[r²SCAN] Be2B2O5 [P21]: theoretical energy band gap = 7.9 eV
[HSE] NiOs2O6 [#136]: mean altermagnetic spin-splitting energy calculated with the HSE06 hybrid functional = 0.056 eV
[rev-vdW-DF2] K7Ba2Ta3Se15 [#4]: magnetization M = 0.0 Bohr magnetons per atom
[r²SCAN] Cs3Na2Al3TiF18 [#8]: magnetization M = 0.0 Bohr magnetons per atom